Computed values

| Compound | Space group | Case | Method | Remark | Result |
|---|---|---|---|---|---|
| PbDyBi3Si3O13 | No. 143 | - | r2SCAN | - | mass density 7.40 g/cm3; energy above the convex hull of competing phases 9 meV per atom |
| (NO)(B2F7) | No. 1 | (210) slab | r²SCAN+rVV10 | may be polar | γ_surf 0.27 J/m2 |